We ran DFT (PBEsol) on the band of the O-H stretch of hydrogen-bonded OH bonded to Hf and Si (one mode per cell) at the reacting site after the step O-H* + HfI4 → O-HfI3* + HI on low-cristobalite SiO<sub>2</sub>(101) (single-silanol coverage: 4.9 nm⁻²) (1.6 nm² cell) (remark: not checked against measurements; the product may have lower forms) and found that its surface-normal component of the infrared intensity per cell is 2.6 km/mol.